First-principles data

tetragonal Zn3Ag4 (I4/mmm), (100)-oriented surface, 6.1-Å-thick slab
functional: GGA-PBEsol
calculated bandgap: 0.00 eV

tetragonal Ru2MoHf3 (P4/mmm), (110)-oriented surface, 6.8-Å-thick slab
functional: r2SCAN+SOC
calculated bandgap: 0.00 eV

Pd6CuGa5 (P2/m)
functional: r²SCAN
calculated bandgap: 0.00 eV

V2CS (R-3m), (11-20) surface, 4.6 Å film
functional: HSE
calculated bandgap: 0.00 eV

cubic CmO (Fm-3m)
functional: HSE
remark: not the ground state; doubtful
calculated bandgap: 0.00 eV

tetragonal TiHfGe (I4/mmm), (001)-oriented surface, 7.4-Å-thick slab
functional: optPBE-vdW
calculated bandgap: 0.00 eV

trigonal CrRbSe2 (P-3m1), (11-20)-oriented surface, 7.6-Å-thick slab
functional: GGA-PBEsol
remark: doubtful: the gap is so narrow that the bands may be crossed or inverted
calculated bandgap: 0.03 eV

tetragonal SnHf2 (I4/mmm), (001)-oriented surface, 19.2-Å-thick slab
functional: GGA-PBEsol
calculated bandgap: 0.00 eV

orthorhombic Sn2PdLa (Cmcm), (100)-oriented surface, 11.2-Å-thick slab
functional: HISS
calculated bandgap: 0.00 eV

tetragonal Fe2BaSe4 (I4/m), (100)-oriented surface, 11.5-Å-thick slab
functional: MVS
calculated bandgap: 0.00 eV

Sc3PdGa2 (P4/mmm)
functional: r2SCAN+SOC
calculated bandgap: 0.00 eV

tetragonal Ni2PdTi2 (P4/mbm), (100)-oriented surface, 13.5-Å-thick slab
functional: GGA-PBEsol
calculated bandgap: 0.00 eV